[r2SCAN meta-GGA] Ba3CaGe2O6 in P-3m1: oxygen 2p occupation number per atom = 5.2, occupied O 2p band centre relative to the VBM = -2.88 eV
[r2SCAN meta-GGA] HfCu₄Zn₈ in No. 139: hafnium 5d occupation number per atom = 3.8, EF-referenced center of mass of the occupied Hf 5d partial DOS = -2.03 eV, copper 3d occupation number per atom = 9.8, EF-referenced center of mass of the occupied Cu 3d partial DOS = -3.42 eV, zinc 3d occupation number per atom = 10, EF-referenced center of mass of the occupied Zn 3d partial DOS = -7.57 eV
[r2SCAN meta-GGA] Na₂UW₂O₁₀ in No. 2: oxygen 2p occupation number per atom = 4.7, occupied O 2p band centre relative to the VBM = -2.29 eV
[r2SCAN meta-GGA] LiAgO₂ in No. 131: silver 4d occupation number per atom = 9.1, occupied Ag 4d band centre relative to the VBM = -4.25 eV, oxygen 2p occupation number per atom = 5.0, occupied O 2p band centre relative to the VBM = -2.33 eV
[r2SCAN meta-GGA] Ni₃ZnB in No. 194: nickel 3d occupation number per atom = 8.9, EF-referenced center of mass of the occupied Ni 3d partial DOS = -2.17 eV, zinc 3d occupation number per atom = 10, EF-referenced center of mass of the occupied Zn 3d partial DOS = -7.21 eV, boron 2p occupation number per atom = 2.7, EF-referenced center of mass of the occupied B 2p partial DOS = -5.45 eV
[r2SCAN meta-GGA] CaAuInAl in No. 36: gold 5d occupation number per atom = 9.6, EF-referenced center of mass of the occupied Au 5d partial DOS = -5.40 eV, indium 5s occupation number per atom = 1.3, EF-referenced center of mass of the occupied In 5s partial DOS = -5.83 eV, indium 5p occupation number per atom = 2.6, EF-referenced center of mass of the occupied In 5p partial DOS = -2.88 eV
[r²SCAN+rVV10] C15H12Cl4N4S4 in C2/c: carbon 2p occupation number per atom = 2.8, occupied C 2p band centre relative to the VBM = -4.58 eV, hydrogen 1s occupation number per atom = 0.7, occupied H 1s band centre relative to the VBM = -5.48 eV, nitrogen 2p occupation number per atom = 3.6, occupied N 2p band centre relative to the VBM = -4.26 eV
[r²SCAN+rVV10] C₁₃H₁₈N₂O₆ in No. 2: nitrogen 2p occupation number per atom = 3.7, occupied N 2p band centre relative to the VBM = -5.40 eV
[r2SCAN meta-GGA] La₂Pt₃Zn₆ in No. 189: zinc 3d occupation number per atom = 10, EF-referenced center of mass of the occupied Zn 3d partial DOS = -7.50 eV
[r²SCAN+rVV10] C₁₂H₁₈Cu₄I₄N₄ in No. 2: nitrogen 2p occupation number per atom = 3.4, occupied N 2p band centre relative to the VBM = -6.23 eV, hydrogen 1s occupation number per atom = 0.7, occupied H 1s band centre relative to the VBM = -6.73 eV, copper 3d occupation number per atom = 9.8, occupied Cu 3d band centre relative to the VBM = -1.42 eV
[r²SCAN+rVV10] La₆SnSb₂Te₃ in No. 12: lanthanum 5d occupation number per atom = 2.1, lanthanum 4f occupation number per atom = 0.2, EF-referenced center of mass of the occupied La 4f partial DOS = -1.95 eV, tin 5s occupation number per atom = 1.3, EF-referenced center of mass of the occupied Sn 5s partial DOS = -6.85 eV, tin 5p occupation number per atom = 3.0
[r²SCAN+rVV10] C₁₈H₁₈Cl₂F₄N₂Pd in No. 2: carbon 2p occupation number per atom = 2.7, occupied C 2p band centre relative to the VBM = -5.25 eV, chlorine 3p occupation number per atom = 5.6, occupied Cl 3p band centre relative to the VBM = -1.64 eV, fluorine 2p occupation number per atom = 5.3, occupied F 2p band centre relative to the VBM = -6.19 eV
[r2SCAN meta-GGA] Ta₃NbW in No. 12: tantalum 5d occupation number per atom = 4.0, EF-referenced center of mass of the occupied Ta 5d partial DOS = -1.84 eV, niobium 4d occupation number per atom = 4.4, EF-referenced center of mass of the occupied Nb 4d partial DOS = -1.73 eV, tungsten 5d occupation number per atom = 5.0, EF-referenced center of mass of the occupied W 5d partial DOS = -2.00 eV
[r2SCAN meta-GGA] AgSeF₆ in No. 149: silver 4d occupation number per atom = 9.7, EF-referenced center of mass of the occupied Ag 4d partial DOS = -1.74 eV, selenium 4p occupation number per atom = 1.5, EF-referenced center of mass of the occupied Se 4p partial DOS = -7.99 eV, fluorine 2p occupation number per atom = 5.4, EF-referenced center of mass of the occupied F 2p partial DOS = -4.61 eV
[r2SCAN meta-GGA] Sr₄SnBi in No. 123: tin 5s occupation number per atom = 1.7, EF-referenced center of mass of the occupied Sn 5s partial DOS = -7.18 eV, tin 5p occupation number per atom = 4.5, EF-referenced center of mass of the occupied Sn 5p partial DOS = -1.65 eV, bismuth 6s occupation number per atom = 1.8, EF-referenced center of mass of the occupied Bi 6s partial DOS = -11.17 eV
[r2SCAN meta-GGA] PdPtZnAl in No. 216: aluminum 3p occupation number per atom = 2.5, EF-referenced center of mass of the occupied Al 3p partial DOS = -4.44 eV
[r2SCAN meta-GGA] YAgSi in P21/m: yttrium 4d occupation number per atom = 2.1, EF-referenced center of mass of the occupied Y 4d partial DOS = -2.67 eV, silver 4d occupation number per atom = 9.7, EF-referenced center of mass of the occupied Ag 4d partial DOS = -5.58 eV, silicon 3p occupation number per atom = 3.4, EF-referenced center of mass of the occupied Si 3p partial DOS = -2.66 eV
[r²SCAN+U+rVV10] Cr₂MoO₈ in No. 35: chromium 3d occupation number per atom = 3.9, occupied Cr 3d band centre relative to the VBM = -4.25 eV, molybdenum 4d occupation number per atom = 3.3, occupied Mo 4d band centre relative to the VBM = -4.86 eV, oxygen 2p occupation number per atom = 4.7, occupied O 2p band centre relative to the VBM = -3.44 eV
[r²SCAN+U] La₂NiScO₆ in No. 14: scandium 3d occupation number per atom = 1.2, occupied Sc 3d band centre relative to the VBM = -2.78 eV, oxygen 2p occupation number per atom = 4.9, occupied O 2p band centre relative to the VBM = -2.25 eV
[r2SCAN meta-GGA] Ti₂CoCu in No. 225: titanium 3d occupation number per atom = 3.0, EF-referenced center of mass of the occupied Ti 3d partial DOS = -2.03 eV, cobalt 3d occupation number per atom = 7.7, EF-referenced center of mass of the occupied Co 3d partial DOS = -2.69 eV, copper 3d occupation number per atom = 9.6, EF-referenced center of mass of the occupied Cu 3d partial DOS = -3.68 eV
[r2SCAN meta-GGA] LaY₂Pt in No. 63: platinum 5d occupation number per atom = 8.9, EF-referenced center of mass of the occupied Pt 5d partial DOS = -3.69 eV
[r2SCAN meta-GGA] Tl2PO3 in Pbca: thallium 6s occupation number per atom = 1.7, occupied Tl 6s band centre relative to the VBM = -3.32 eV, thallium 6p occupation number per atom = 0.7, occupied Tl 6p band centre relative to the VBM = -3.42 eV, phosphorus 3p occupation number per atom = 1.5, occupied P 3p band centre relative to the VBM = -5.54 eV
[r²SCAN+rVV10] Cs₆NbP₄ in No. 186: cesium 5p occupation number per atom = 5.9, EF-referenced center of mass of the occupied Cs 5p partial DOS = -9.42 eV, niobium 4d occupation number per atom = 4.1, phosphorus 3p occupation number per atom = 4.3, EF-referenced center of mass of the occupied P 3p partial DOS = -1.11 eV
[r²SCAN+rVV10] C₈H₁₆FeN₄Na₂O₄S₂ in No. 14: nitrogen 2p occupation number per atom = 3.7, occupied N 2p band centre relative to the VBM = -3.00 eV, hydrogen 1s occupation number per atom = 0.6, occupied H 1s band centre relative to the VBM = -6.07 eV, sulfur 3p occupation number per atom = 2.5, occupied S 3p band centre relative to the VBM = -6.20 eV
[r²SCAN+rVV10] (XeF₂)(N₂O₄) in No. 2: xenon 5p occupation number per atom = 4.6, occupied Xe 5p band centre relative to the VBM = -2.95 eV, nitrogen 2p occupation number per atom = 1.9, occupied N 2p band centre relative to the VBM = -7.21 eV, oxygen 2p occupation number per atom = 4.2, occupied O 2p band centre relative to the VBM = -3.99 eV
[r2SCAN meta-GGA] Y₂GaSi in No. 11: silicon 3p occupation number per atom = 3.0, EF-referenced center of mass of the occupied Si 3p partial DOS = -2.53 eV
[r2SCAN meta-GGA] ordered Mg₁.₅Zn₀.₅Pd in No. 123: palladium 4d occupation number per atom = 9.7, EF-referenced center of mass of the occupied Pd 4d partial DOS = -3.22 eV, zinc 3d occupation number per atom = 10, EF-referenced center of mass of the occupied Zn 3d partial DOS = -7.59 eV
[r2SCAN meta-GGA] FeRh4Al5 in P4/mmm: iron 3d occupation number per atom = 7.2, EF-referenced center of mass of the occupied Fe 3d partial DOS = -1.25 eV, rhodium 4d occupation number per atom = 8.5, EF-referenced center of mass of the occupied Rh 4d partial DOS = -3.38 eV, aluminum 3p occupation number per atom = 2.1, EF-referenced center of mass of the occupied Al 3p partial DOS = -4.46 eV
[r2SCAN meta-GGA] CoCu₃Ga₆ in No. 156: gallium 4p occupation number per atom = 2.3, EF-referenced center of mass of the occupied Ga 4p partial DOS = -4.43 eV
[r2SCAN meta-GGA] Ni₉RhPt₂ in No. 123: nickel 3d occupation number per atom = 8.7, EF-referenced center of mass of the occupied Ni 3d partial DOS = -2.29 eV, rhodium 4d occupation number per atom = 8.4, EF-referenced center of mass of the occupied Rh 4d partial DOS = -3.10 eV, platinum 5d occupation number per atom = 9.1, EF-referenced center of mass of the occupied Pt 5d partial DOS = -3.96 eV
[r2SCAN meta-GGA] Y₃Cu₃Al in No. 12: yttrium 4d occupation number per atom = 2.1, EF-referenced center of mass of the occupied Y 4d partial DOS = -1.82 eV, copper 3d occupation number per atom = 9.7, EF-referenced center of mass of the occupied Cu 3d partial DOS = -3.37 eV, aluminum 3p occupation number per atom = 2.6, EF-referenced center of mass of the occupied Al 3p partial DOS = -2.51 eV
[r²SCAN+U] Fe₄(PO₄)₃ in No. 9: iron 3d occupation number per atom = 6.0, occupied Fe 3d band centre relative to the VBM = -4.68 eV, phosphorus 3p occupation number per atom = 1.0, occupied P 3p band centre relative to the VBM = -7.15 eV, oxygen 2p occupation number per atom = 5.1, occupied O 2p band centre relative to the VBM = -4.96 eV